Calculated properties

Q: What does r2SCAN give for Pt on In's site in wurtzite InN (space group P63mc)?
A: The Pt–N nearest-neighbour bond length for charge +3 is 1.96 angstrom, the Pt off-site displacement, q = +3 is 0.03 angstrom, the Pt–N nearest-neighbour bond length for charge +2 is 2.00 angstrom and the Pt off-site displacement, q = +2 is 0.03 angstrom.

Q: What does HSE06 give for substitutional platinum on the yttrium site in monoclinic YAl3N4 (space group Cm) (chemically ordered alloy)?
A: The Pt–N nearest-neighbour bond length for charge +2 is 1.92 angstrom, the Pt off-site displacement, q = +2 is 0.06 angstrom, the Pt–N nearest-neighbour bond length for charge +1 is 1.98 angstrom, the Pt off-site displacement, q = +1 is 0.08 angstrom, the Pt–N nearest-neighbour bond length for charge 0 is 1.98 angstrom and the Pt off-site displacement, q = 0 is 0.41 angstrom.